tetragonal Ta2Mo3(0 0 1) slab (space group P4/mmm, no. 123), t_film = 8.0 Å | DFT-r2SCAN | calculated band-gap energy: 0.00 eV
NbRh2Al, (110)-oriented slab, ca. 8 Å thick | DFT-r2SCAN | calculated band-gap energy: 0.00 eV
NbWTe4, nanosheet | DFT-r2SCAN | calculated band-gap energy: 0.00 eV
Sr8MgIn2 (space group Immm) | DFT-HSE06 | calculated band-gap energy: 0.00 eV
monoclinic ordered CdSe0.25Te0.75 (space group Cm, no. 8) | DFT-HSE06 | calculated band-gap energy: 1.27 eV
orthorhombic FeCo5Al6(0 1 0) slab (space group Cmmm, no. 65), t_film = 6.0 Å | WC | calculated band-gap energy: 0.00 eV
orthorhombic CaPdCd(0 1 0) slab (space group Pnma, no. 62), t_film = 8.6 Å | r²SCAN+D3(BJ)-ATM | calculated band-gap energy: 0.00 eV
monoclinic Au6AgIn3(0 0 1) slab (space group P2_1/m, no. 11), t_film = 10.1 Å | DFT-HSE06 | calculated band-gap energy: 0.00 eV
K2MgZrSeS3 (space group Pm) | DFT-r2SCAN | calculated band-gap energy: 1.29 eV
orthorhombic Zr2TiGaC (space group Cmcm, no. 63) | DFT-HSE06 | calculated band-gap energy: 0.00 eV
trigonal SrNa2Se2 (space group P-3m1, no. 164) | DFT-HSE06 | calculated band-gap energy: 3.39 eV
rhombohedral CuAl4(10-11) slab (space group R-3m, no. 166), t_film = 9.7 Å | DFT (LDA) | calculated band-gap energy: 0.00 eV
FeRuAl6 (space group Pmn21) | DFT-HSE06 | calculated band-gap energy: 0.49 eV
tetragonal Cs3PtO4(1 0 0) slab (space group I4/mmm, no. 139), t_film = 10.1 Å | DFT-PBEsol | calculated band-gap energy: 0.00 eV
triclinic ordered Zr0.5Ti0.5S2 (space group P-1, no. 2) | HSE06+D3 | calculated band-gap energy: 1.13 eV
IrRhAl4, (010)-oriented slab, thickness: approx. 7 Å, indexing: ordered cell, substitution: Pt for outermost Al | DFT-r2SCAN | calculated band-gap energy: 0.00 eV